First-principles data

r2SCAN+rVV10 predicts that O7 Pr2 Sc2 Sr1 [P2_1] has an electrons' distance to the next band at their edge of 0.47 eV, a holes' least distance to the next band, among the states near their edge of 0.00 eV, a hole mass in the lightest direction of 3.38 mₑ, a hole mass in the heaviest direction of 9.76 mₑ, a distance from the holes' edge to the other spin's of 0.00 eV and a holes' distance to the next band at their edge of 0.08 eV.